Li$_3$Ag$_5$O$_4$ in C2/m by PBEsol → ΔH$_f$ -0.70 eV atom⁻¹
Ti$_2$Sn$_2$S$_7$Se in P3m1 by LDA (remark: doubtful: it includes the strain energy of another functional's geometry) → ΔH$_f$ -0.92 eV atom⁻¹